DFT results

Compound  Symmetry  System  Method  Remark  Result
GeSiO4  Pmn21  (100) surface, 8.3 Å film  DFT-LDA  -  electron affinity 5.81 eV
AsIn2Sb  P-4m2, #115  tin incorporated on the indium sublattice (SnIn), 1 in 16  PW91  doubtful: it includes the strain energy of another functional's geometry  substitution energy 0.35 eV
zinc-blende GeSn  -  -  r2SCAN meta-GGA  -  volume 28.8 Å³/atom
Cu3Au-type MnZn3  -  neutral oxygen at an interstitial site (O(i)), 32-atom cell  DFT (PBE)  not the ground state; doubtful  net spin moment of the cell 21.95 μB; largest spin moment on one atom 3.189 μB
CN2Nb2W(010) slab  Amm2, #38  8.8 Å film  DFT (PBEsol)  -  work function 4.25 eV
Mo3N4Ta3  P4mm, #99  -  r2SCAN meta-GGA  -  lattice constant a 3.028 Å; lattice constant c 12.63 Å
Al6MoTi(010) slab  C2/m, #12  5.7 Å film  rev-vdW-DF2  -  work function 4.66 eV
BiGeSb3Se8Sn  -  two-dimensional (2D) nanosheet  r2SCAN meta-GGA  doubtful  electron affinity 5.49 eV
HfO6SnZn2  R3, #146  -  mBJ  -  calculated band gap 4.48 eV
BaO6SrTi2  Amm2, #38  fluorine incorporated on the oxygen sublattice (FO) (site 2 of 4), 8.33% F  HSE03  doubtful  net spin moment of the cell 0.250 μB; largest spin moment on one atom 0.071 μB
2H-SSeW  P6_3mc, #186  two-dimensional (2D) nanosheet, 3 layers  rev-vdW-DF2  doubtful  electron affinity 5.49 eV
SiGe  P63/mmc  neutral Ge vacancy, 32-atom cell  r2SCAN meta-GGA  -  calculated gap between filled and empty levels 0.000 eV